Calculated properties

Compound; Symmetry; Case; Method; Remark; Result; experiment
L10 NbIr; -; tungsten on the niobium site, 12.5% W-doped; GGA-PBEsol; -; D(E) averaged from about 0.4 eV below to about 0.4 eV above EF 0.744 states/eV per atom; -
Sc7TiMo2Al6; C2; -; PET-OMAD-S (machine-learned potential); -; incompressibility 87 GPa; -
cubic antiperovskite Ca3GeO; -; -; MACE-MPA-0+D3(BJ) (machine-learned potential); -; incompressibility 60 GPa; -
Fe3Sn; P63/mmc; cobalt on the iron site, 1 out of 18; r²SCAN; -; "D(E) averaged from about 0.4 eV below to about 0.4 eV above EF 0.519 states/eV per atom; near-EF spin polarization -27.10 %; total spin moment ms of the cell 44.46 μ_B; largest single-site spin moment (m_max) 2.666 μ_B"; -
ordered PtS0.5Se1.5; -; neutral antisite sulfur on the platinum sublattice (next to 1 S and 5 Se) in a sheet, cell size N_atoms = 24; GGA-PBEsol; -; electron affinity (EA) 4.44 eV; -
(001) Au3Ag4Sn2 surface; C2/m; 16.7 Å thick film; r²SCAN; -; "average nearest-neighbor distance 2.839 Å; film thickness measured between the outermost atomic centers 15.16 Å; shortest interatomic contact 2.720 Å"; -
MgLa2HfO6; P21/c; nitrogen on the oxygen site (site 1 of 3), 1 out of 24; DD-r²SCANH; -; "calculated energy gap between occupied and unoccupied states 3.493 eV; total spin moment ms of the cell 1 μ_B; largest single-site spin moment (m_max) 0.732 μ_B"; -
YPd5Ga; P4/mmm; neutral Y vacancy, 28-atom cell, from the pure elements; r²SCAN+D3(BJ); -; defect formation enthalpy ΔHf 5.76 eV; -
Hf3Zr3C2N4; P3m1; neutral Zr vacancy (site 3 of 3), 36-atom cell, from the pure elements; r²SCAN; -; defect formation enthalpy ΔHf 4.79 eV; -
V4AgGaC2; P-6m2; B substituting for C, 1 in 8; HSE; -; D(E) averaged from about 0.4 eV below to about 0.4 eV above EF 0.406 states/eV per atom; -
ordered Mg0.125Cd0.5Zn0.375S; P3m1; antimony on the sulfur site (site 5 of 8), 1 out of 24; ωB97X; doubtful: a hybrid seldom loses a moment, so this one has probably kept a false state from its start; "calculated largest spacing between adjacent energy levels near the Fermi level 1.327 eV; calculated energy gap between occupied and unoccupied states 0.000 eV; total spin moment ms of the cell 0.000 μ_B; largest single-site spin moment (m_max) 0.000 μ_B"; -
(100) Cs2UO4 surface; I4/mmm; 10.9 Å thick film; TASK; -; ionization potential 2.94 eV; -
(110) IrNiCu2 surface; P4mm; 3.7 Å thick film; MGGAC; -; net spin moment 0.51 Bohr magnetons per atom; -
(100) NbPtPd4 surface; Cmmm; 5.9 Å thick film; rev-vdW-DF2; doubtful: it includes the strain energy of another functional's geometry; γ_surf 2.23 J/m2; -
Fe; Fm-3m; (001) surface, 3.4 Å film; GGA-PBEsol; -; γ_surf 2.81 J/m2; Fe (phase not stated): mean surface energy = 2.08 J/m² (at the melting point)
Pd2Au2Ag3; C2/m; (110) surface, 7.3 Å film; r²SCAN+SOC; -; γ_surf 1.42 J/m2; -
Sm2MnNiO6; P21/c; neutral Ni-on-Mn antisite, 40-atom cell; GGA-PBEsol; doubtful; "total spin moment ms of the cell 56.78 μ_B; largest single-site spin moment (m_max) 5.008 μ_B"; -
Sr3Au4Al2; C2/m; copper on the gold site (3-fold site), 1 out of 12; HSE; -; substitutional energy 1.23 eV; -
(110) VMnRuCo surface; F-43m; 6.2 Å thick film; DFT-LDA; doubtful: it includes the strain energy of another functional's geometry; γ_surf 2.97 J/m2; -
Sc3In5; Cmmm; Al substituting for In (site 3 of 3), 1 in 20; HSE12s; -; D(E) averaged from about 0.4 eV below to about 0.4 eV above EF 0.473 states/eV per atom; -
Pt2Cu3; Pm; neutral interstitial nitrogen, cell size N_atoms = 30; GGA-PBEsol; -; D(E) averaged from about 0.4 eV below to about 0.4 eV above EF 0.562 states/eV per atom; -
Ga2Te3; Cc; -; HSE; -; "ρ_calc 5.444 g cm⁻³; average nearest-neighbor distance 2.601 Å; a-axis lattice constant 7.274 Å; lattice parameter b 12.78 Å; c 7.242 Å; lattice parameter β (conventional cell) 108.8 °"; Ga2Te3 (sphalerite, F-43m): density = 5.75 g/cm³
(110) Fe2AlSi surface; P4/mmm; 11.8 Å thick film; GGA-PBEsol; -; γ_surf 2.48 J/m2; -
Au2SnSb2; R-3m; neutral Cu interstitial, 35-atom cell; r²SCAN; -; largest displacement magnitude among host-lattice atoms 0.139 Å; -